| formula | space group | system | method | remark | result |
|---|---|---|---|---|---|
| monoclinic AsFCl₂ | Cm, no. 8 | pressurized to 1.5 GPa | r²SCAN+D3(BJ) | doubtful: it relaxed to a cell whose proportions differ from the given one's by over 8% | volume 23 Å³ per atom |
| monoclinic ZnSr₂O₂Br₂ | C2/m, no. 12 | (100) plane strained biaxially by -1% | r2SCAN | - | energy relative to the unstrained cell 0.945 meV/atom; mean in-plane stress, positive in tension -0.700 GPa |
| NaTbO2 | I41/amd | +1% biaxial strain in the (001) plane | PBEsol | without LO-TO splitting | highest zone-center phonon frequency 397 cm⁻¹ |
| B19 RhMo | - | - | PBEsol | - | density of states within about 0.2 eV of the Fermi level 0.763 states/eV per atom; mean Fermi velocity 5.110 10⁵ m/s; shear modulus (Hill average) 151.5 GPa; Young's modulus (Hill average) 388.4 GPa; Poisson's ratio (Hill average) 0.282; longitudinal speed of sound in a polycrystal 6.561 km/s |